{"compound": "MgZn₂Te₃", "space_group": "Cc", "system": "Hᵢ defect", "method": "HSE06 hybrid DFT", "transition level above valence band (+1/-1) [eV]": 1.15, "transition level below conduction band (+1/-1) [eV]": 1.44}
{"compound": "gallium(III) sulfide", "space_group": "Imm2", "system": "N_{S} defect, crystallographic site 4d, (x, y, z) = (0, 0.33, 0.24)", "method": "r2SCAN with HSE06 band edges", "remark": "further charges may be stable", "transition level above valence band (0/-1) [eV]": 0.65, "transition level below conduction band (0/-1) [eV]": 1.94}
{"compound": "AgAlSeS", "space_group": "Cc", "system": "v_{Se} defect", "method": "HSE06 hybrid DFT", "transition level above valence band (+2/0) [eV]": 0.98, "transition level below conduction band (+2/0) [eV]": 1.70, "transition level above valence band (0/-1) [eV]": 2.22, "transition level below conduction band (0/-1) [eV]": 0.46}
{"compound": "HgCdTe2", "space_group": "Pmn21", "system": "In on Cd's site", "method": "HSE06 hybrid DFT", "transition level above valence band (+1/0) [eV]": 0.72, "transition level below conduction band (+1/0) [eV]": 0.00}
{"compound": "Bi2O2Se", "space_group": "C2/c", "system": "Se on Bi's site", "method": "r2SCAN+rVV10 with HSE06 band edges", "transition level above valence band (+1/-1) [eV]": 1.03, "transition level below conduction band (+1/-1) [eV]": 0.58}
{"compound": "tritin octafluoride", "space_group": "P2₁/c", "system": "v_{F} defect, 4e (0.27, 0.69, 0.46)", "method": "HSE06 hybrid DFT", "transition level above valence band (+1/-1) [eV]": 2.05, "transition level below conduction band (+1/-1) [eV]": 2.45}
{"compound": "BaYCuSe₃", "space_group": "Cmcm", "system": "Ba_{Y} defect", "method": "r2SCAN+rVV10 with HSE06 band edges", "transition level above valence band (0/-1) [eV]": 0.04, "transition level below conduction band (0/-1) [eV]": 1.74}
{"compound": "cesium hydroxide", "space_group": "Pnma", "system": "C_{O} defect", "method": "r2SCAN with HSE06 band edges", "remark": "further charges may be stable", "transition level above valence band (+2/+1) [eV]": 3.19, "transition level below conduction band (+2/+1) [eV]": 2.23, "transition level above valence band (+1/0) [eV]": 3.62, "transition level below conduction band (+1/0) [eV]": 1.81, "transition level above valence band (0/-1) [eV]": 4.20, "transition level below conduction band (0/-1) [eV]": 1.23}
{"compound": "bixbyite dysprosium oxide", "system": "Cr_{Dy} defect, site at 0 0 0, multiplicity 8, Wyckoff letter a", "method": "r2SCAN with HSE06 band edges", "remark": "4f levels left out", "transition level above valence band (0/-1) [eV]": 4.63, "transition level below conduction band (0/-1) [eV]": 0.86, "transition level above valence band (-1/-2) [eV]": 5.45, "transition level below conduction band (-1/-2) [eV]": 0.04}
{"compound": "okayamalite (Ca₂SiB₂O₇)", "system": "Ge_{B} defect", "method": "r2SCAN with HSE06 band edges", "transition level above valence band (+1/-1) [eV]": 4.38, "transition level below conduction band (+1/-1) [eV]": 3.34, "transition level above valence band (-1/-3) [eV]": 6.06, "transition level below conduction band (-1/-3) [eV]": 1.66}
{"compound": "RbNa₂BO₃", "space_group": "Pmmn", "system": "N_{O} defect, crystallographic site 4f, (x, y, z) = (0.54, 0.25, 0.66)", "method": "DD-RSH-CAM", "transition level above valence band (0/-1) [eV]": 5.34, "transition level below conduction band (0/-1) [eV]": 2.27}
{"compound": "Ca₂Bi₂Se₅", "space_group": "P3̄m1", "system": "v_{Se} defect, Wyckoff 2d, x = 1/3, y = 2/3, z = 0.41", "method": "r2SCAN+rVV10 with HSE06 band edges", "transition level above valence band (0/-2) [eV]": 1.34, "transition level below conduction band (0/-2) [eV]": 0.10}
{"compound": "Ga4AlSb5", "space_group": "R3m", "system": "Mg on Al's site", "method": "r2SCAN+rVV10 with HSE06 band edges", "transition level above valence band (0/-1) [eV]": 0.02, "transition level below conduction band (0/-1) [eV]": 0.94}
{"compound": "SrBi₆O₄(PO₄)₄", "space_group": "P1̄", "system": "Hᵢ defect", "method": "DD-RSH-CAM", "transition level above valence band (+1/-1) [eV]": 4.52, "transition level below conduction band (+1/-1) [eV]": 1.53}
{"compound": "KSnPS₄", "space_group": "P2₁/c", "system": "F_{S} defect, 4e (0.39, 0.75, 0.85)", "method": "HSE06 hybrid DFT", "transition level above valence band (+1/-1) [eV]": 1.38, "transition level below conduction band (+1/-1) [eV]": 1.18}
{"compound": "SrLaSbTe", "space_group": "R3m", "system": "Te_{Sb} defect", "method": "HSE06 hybrid DFT", "transition level above valence band (+1/0) [eV]": 0.90, "transition level below conduction band (+1/0) [eV]": 0.01}